{"compound": "monoclinic SrMg3Pt2", "space_group": "C2/m", "method": "r²SCAN", "mean Bader charge (Sr) [e]": 1.38, "mean Bader charge (Mg) [e]": 1.47, "mean Bader charge (Pt) [e]": -2.89}